Computed values

BiSb3Te4Br4 (Cm) was studied in HSE06+D3(BJ), where its harmonic mean of the directional hole effective masses equals 0.758 m₀, its Voigt–Reuss–Hill shear modulus equals 10.50 GPa, its Hill-averaged Young's modulus equals 27.36 GPa, its maximum zone-centre phonon frequency ω$_{max}$ of the modelled cell equals 191.5 cm^-1, its energy relative to the composition-weighted average of SbTeBr and BiTeBr in their P21/m forms equals -0.633 meV/atom and its Poisson's ratio from the Hill-averaged bulk and shear moduli equals 0.302.